First-principles data

According to r²SCAN, the scandium sulfide Sc2S (R-3m) has a modulus of rigidity of 35 GPa and a modulus of elasticity of 91 GPa.

According to r2SCAN+rVV10, the mercury tin selenide HgSnSe (Cmme) has an enthalpy of formation of -0.28 eV atom⁻¹.

According to HSE, AlCuTeS (I212121) has an enthalpy of formation of -0.69 eV atom⁻¹.

According to Boltzmann equation in r2SCAN, ZrCuSiAs-type LaZnAsO (P4/nmm) has a r2SCAN Boltzmann-transport lattice thermal conductivity anisotropy (highest/lowest direction) at 300 K of 2.43, a 300 K lattice thermal conductivity (LTC) in the lowest-κ direction from r2SCAN Boltzmann transport calculations of 3.16 W/m·K, a mean fractional phonon linewidth ⟨Γ/ω⟩ at T = 300 K from r²SCAN of 2.0 % and a r2SCAN BTE lattice thermal conductivity at 300 K, averaged over x, y and z of 6.17 W/m·K.